clean TiN(100) vs. amorphous Si$_{3}$N$_{4}$ (4.3 NH$_{2}$/nm², 4.3 NH/nm²), initial uptake of bis(ethylcyclopentadienyl)ruthenium after the inhibitor butanal (100 Pa; a layer with a one-molecule gap in each cell wherever it stays), precursor at 10 Pa; transition-state theory on rev-vdW-DF2//r²SCAN+rVV10 (no better than guessing on published processes) (remark: this method missed its lab check on sticking probabilities; first steps on ideal surfaces, not a film's selectivity; one patch of a glass that a learned potential made; the slab has a lower form; this approach missed its lab check on selectivity; uptake on Si3N4 is rough; uptake on TiN(100) is rough); log10 of the uptake rate ratio, TiN(100) versus Si$_{3}$N$_{4}$, 150 °C: -3.7; log10 of the uptake rate ratio, TiN(100) versus Si$_{3}$N$_{4}$, 250 °C: -2.9; log10 of the uptake rate ratio, TiN(100) versus Si$_{3}$N$_{4}$, 350 °C: -2.3
second intermediate in the aqueous cleavage of the Si-Ge bond of SiH3-GeH3 (a cluster model of SiGe) by F⁻, 3 further explicit waters, etchant at 1 mol/L, associative path; at this point: with the bond broken and a new group on the center; B3LYP-D4/C-PCM; Si-Ge bond distance (bond to the leaving group): 3.563 Å; Si–F distance to the incoming group: 1.667 Å; angle θ between the newly formed bond and the bond to the leaving group (LG): 163 °
bond cleavage in CH$_{3}$C(CH$_{3}$)CH$_{3}$* yielding CH$_{3}$C(CH$_{2}$)CH$_{3}$* + H* on ε-TaN(10$\bar{1}$1) terminated by N atoms; harmonic transition-state theory on rev-vdW-DF2 (remark: this method missed its lab check on barriers); base-10 logarithm of the forward reaction rate constant in s⁻¹ at 200 °C: 12.6; base-10 logarithm of the forward reaction rate constant in s⁻¹ at 300 °C: 12.7; base-10 logarithm of the forward reaction rate constant in s⁻¹ at 400 °C: 12.8; log10 of the backward rate constant in site⁻¹ s⁻¹ at 300 °C and unit coverages: 1.9
F-covered bixbyite In$_{2}$O$_{3}$(111) with 3.4 F atoms per nm², reaction In(C2H5)* + F* + C2H6(g) → In(C2H5)2* + HF(g) at a top In atom (originally bonded to 3 O and 3 F), 1.78 nm² cell; HSE06-D3(BJ)//r²SCAN+rVV10 (remark: not checked against measurements; a state may be metastable); ligand uptake energy (negative = exothermic): 3.01 eV
gas-phase reaction Si(CH3)3(OCH3) + HOSiH2OSiH2OH → Si(CH3)3(OSiH2OSiH2OH) + CH3OH, second reactant: a molecular model of a pair of neighbouring silanols; surface modeled: silica; r²SCAN-D4//ωB97X-D3(BJ) (remark: not checked against measurements; a proton relay through the neighboring OH wasn't searched, and can be far lower); Δ‡H at 298 K (singlet PES, referenced to separated reactants): 85.1 kJ mol⁻¹
gaseous Si2H5Cl, name: chlorodisilane; PBE0-D3(BJ)//ωB97X-D3(BJ) (remark: this method's mean absolute error is over its lab check's limit); adiabatic electron affinity E$_{ea}$: 0.28 eV
an isolated pair of neutral Be and Cl atoms, lowest electronic state found, spin-unrestricted; scalar-relativistic r²SCAN; spin-squared expectation value ⟨S²⟩ at 0.7 Å: 0.75; spin-squared expectation value ⟨S²⟩ at 0.8 Å: 0.75; spin-squared expectation value ⟨S²⟩ at 0.9 Å: 0.75; spin-squared expectation value ⟨S²⟩ at 1 Å: 0.75; spin-squared expectation value ⟨S²⟩ at 1.1 Å: 0.75; spin-squared expectation value ⟨S²⟩ at 1.2 Å: 0.75
3C-silicon carbide in F$\bar{4}$3m, $\mathrm{H_{i}}$ center, 3C polytype, charge +1, Cs symmetry, local vibrational mode: the highest of 2, mainly a stretch of C-H; HSE06 at r²SCAN's lattice; harmonic vibrational frequency: 2763 1/cm
amorphous In-Ga-Zn-O (In:Ga:Zn = 1:3:6), O atom (of a hydroxyl; neighbours Zn at 1.94 Å (which has 3 O), Zn at 2.01 Å (4 O), Zn at 2.15 Å (4 O); H at 0.994 Å; 0.99 Å from the defect) at interstitial H (charge +1; as a hydroxyl; nearest metals Zn at 2.4 Å, Zn at 2.5 Å, Zn at 2.5 Å, Zn at 2.6 Å and Ga at 2.8 Å); r²SCAN with a full core hole (remark: such values missed their lab check; a learned potential made the glass); O K-edge onset energy relative to that of the same atom in the defect-free cell: 2.19 eV; O K-edge XAS centroid shift vs. the same atom in the defect-free structure: 1.01 eV
amorphous ZrO2 between TiN(001) electrodes with 5.2 more O per nm², model's 23 N atoms bonded to five Ti in the electrode in a stack; PBEsol on r²SCAN geometries (remark: atoms' shifts narrowly missed their lab check; one small model of the interface); mean initial-state N 1s CLS relative to the average BE in the electrode interior: -0.74 eV; min. initial-state N 1s BE shift vs. the mean BE inside the electrode: -0.88 eV; highest N 1s binding energy shift in the initial-state approximation, relative to the average binding energy in the electrode interior: -0.39 eV
Σ3 (110) twist grain boundary in rock-salt HfN; r²SCAN (remark: not checked against measurements); work of separation of the interface: 3.30 J m⁻²
CF adsorbed on hydroxylated α-cristobalite SiO$_{2}$(101) with 4.9 single Si–OH groups per nm², coverage 0.61 per nm², intact; RPBE-D3//r²SCAN+rVV10 (remark: the same calculation in r2SCAN+rVV10 missed its lab check; at best metastable, as a reacted form is lower in r2SCAN+rVV10); E$_{ad}$ (negative values indicate attraction to the surface): -0.30 eV
amorphous In-Ga-Zn-O (In:Ga:Zn = 2:2:1), O atom (of a hydroxyl; neighbours Ga at 1.97 Å (which has 5 O), Zn at 2.08 Å (4 O), In at 2.32 Å (3 O); H at 0.987 Å; 0.99 Å from the defect) at interstitial H (charge -1; as a hydroxyl; nearest metals Ga at 2.4 Å, Zn at 2.4 Å, Ga at 2.6 Å, In at 2.8 Å and Zn at 2.9 Å); r²SCAN (remark: not checked against measurements; a learned potential made the glass; it may ionize in a larger cell; metals trap two of the electrons, and in HSE06 such forms are almost never as stable as charge +1; without the cell's charged background, about 0.2 eV higher per unit of positive charge; with the core hole its sign may differ); initial-state ΔBE(O 1s) vs. the O mean in the defect-free film: 1.19 eV; initial-state O 1s core-level shift (CLS) from the same atom's binding energy in the pristine structure: 1.30 eV
fully strained (unrelaxed in-plane) epitaxial W layer on Zn(0001); PBEsol (remark: the same calculation in r2SCAN+rVV10 missed its lab check on wetting); formation energy per atom of monolayer 1 relative to the unstrained bulk metal (negative = wetting): 1.73 eV; energy change per atom on transferring metal from its unstrained bulk to monolayer 2: 0.71 eV; energy change per atom on transferring metal from its unstrained bulk to monolayer 3: 0.78 eV; γ(1 ML/substrate) − γ(bare substrate), with μ$_{metal}$ = E$_{bulk}$: 4.73 J m⁻²; binding energy per atom of the first monolayer relative to free atoms (positive = bound): 7.42 eV; subsurface burial energy of the first monolayer, per atom (negative if burial is favored): -0.54 eV
Si–Si bond cleavage in the SiGe cluster model SiH(GeH$_{3}$)$_{2}$-SiH$_{3}$ by OH⁻ in aqueous solution, 3 further explicit waters, etchant at 1 mol/L, associative path; r²SCAN-D4/SMD//B3LYP-D4 (remark: this method missed its lab check); ΔG$_{RC}$ relative to isolated reactants (T = 25 °C): 30.6 kJ mol⁻¹; Gibbs free energy of the first transition state (Si-O bond formation) relative to the separated reactants at 25 °C: 52.8 kJ mol⁻¹; G(first intermediate, adduct) − G(separated reactants) at 25 °C: 30.8 kJ mol⁻¹; ΔG$_{TS2}$ (Si-Si breaking, T = 25 °C, relative to the free reactants): 67.6 kJ mol⁻¹; G$_{rel}$ of intermediate 2 after bond scission and attachment of a new group to the center (25 °C, reference: separated reactants): 47.1 kJ mol⁻¹; Gibbs free energy change from the separated reactants to the product complex at 25 °C: -50.4 kJ mol⁻¹
gallium nitride, $\mathrm{Cu_{Ga}}$ center, net spin 2 μB at charge 0 and 1 μB at charge -1; DD-r²SCAN (remark: from an extrapolated curve; such barriers missed their lab check, and real ones can be far lower); classical electron trapping barrier from configuration-coordinate potential energy curves, defect charge 0 before capture: 2.02 eV; classical hole capture barrier at charge -1 from the configuration coordinate diagram: 0.44 eV
an antiparallel bilayer of SnS2 in AbC AcB stacking, at -4% biaxial strain, sites lettered from the bottom, anions in capitals; rev-vdW-DF2 (remark: not checked against measurements); valence-band maximum (VBM) vs. vacuum above the slab: -6.535 eV; CB edge position vs. top vacuum level: -5.339 eV
monoclinic HfO$_{2}$, space group P21/c, doped with strontium (3.12% of cation sites) and containing 1.56% compensating oxygen vacancies, clamped to the polar phase's (111) plane at +2% biaxial strain, in its own lowest orientation, one quasi-random Hf31SrO63 cell; LDA (remark: not checked against measurements); smallest pseudocubic lattice constant: 4.897 Å; middle pseudocubic lattice parameter: 5.062 Å; length of the longest pseudocubic cell edge: 5.270 Å
non-crystalline Al$_{3}$O$_{3}$N, reaction Al-N + H2O → Al-OH + H-N of one molecule with one Al-N bond, at one 1.87 Å bond picked for a low transition state, with the attacked Al bonded to 3 O and 1 N, and the leaving N to 4 Al at angles of 87°, 116° and 129° to the bond; r²SCAN+rVV10 (remark: barely checked against measurements; a learned potential made the glass; other bonds change too; probably about 0.2 eV too low, to judge by coupled cluster on molecules; the search is unsure in glasses with a metal; includes the molecule's move from another atom, where it may react more easily; the attacked bond doesn't fully break); ΔE‡ relative to the molecule's lowest minimum beside the bond: 0.49 eV
clean Si(001)-2x1 with its in-plane lattice constant changed by +3.0%, reaction Al (second layer) + Si (top layer) → Al (top layer) + Si (second layer) (direct exchange between the top two layers; the two bonded atoms swap places directly, with no adatom or vacancy to help), 2.51 nm² cell; HSE06-D3(BJ)//r²SCAN+rVV10 (remark: not checked against measurements; a bare dimer is flat rather than buckled in some state; its electronic state is in doubt; on this stretched face a flat dimer may be lower); Δ$_{r}$E: -0.51 eV
a-SiC:H (42 at.% H, Si$_{40}$C$_{44}$H$_{60}$), reaction Si-CH3 + HCl → Si-Cl + CH4 of one molecule with one Si-CH3 bond, mean over 3 typical bonds; r²SCAN on r²SCAN+rVV10 geometries (remark: the same calculation in r2SCAN+rVV10 missed its lab check on reaction energies; the glass is a bond-switching model); net reaction energy (zero at infinitely separated molecule and glass, byproduct evolved as free gas, exothermic negative): -1.30 eV
(110) MgO/BeO superlattice in the rock-salt structure, 5 and 1 cation planes in turn, stress-free, space group Pm, pseudocubic axes a ≤ b, single domain at 0 K and fixed strain; LDA (remark: not checked against measurements; r2SCAN+rVV10 misses the rise in permittivity seen in real (Be,Mg)O films); directionally averaged static relative permittivity ε$_{r}$: 9.28; out-of-plane static relative permittivity: 8.66; static dielectric constant ε$_{0}$ in the a direction: 9.04; static permittivity ε$_{b}$: 9.04; ε$_{c}$(0): 9.76
InP (F-43m) with Be replacing 3.7% of the In atoms (7.3×10²⁰ cm⁻³), periodic array of neutral dopants, at the undoped r2SCAN+rVV10 lattice, no spin-orbit coupling; HSE06 on r²SCAN geometries (remark: this method missed its lab check); Burstein–Moss shift ΔE$_{BM}$ (undoped host, rigid bands, same hole concentration): 0.382 eV; hole optical mass from rigid-band filling of the pure host to the same carrier concentration: 0.500 m_0; unscreened plasma energy of the undoped host in the rigid-band approximation at the same hole concentration: 1.42 eV
Cl-covered Si(001)-2×1 with rebonded SB steps, reaction SiH3(g) + Cl* → SiH3Cl(g) (abstraction by a radical) at a surface Si atom that is rebonded to a step, 4.73 nm² cell; HSE06-D3(BJ)//r²SCAN+rVV10 (remark: r2SCAN+rVV10 missed its lab check on barriers; a barrierless path may exist; an electron probably moves on adsorption; its electronic state is in doubt; the surface has already gained unpaired spins); activation barrier relative to the adsorbed state: 0.20 eV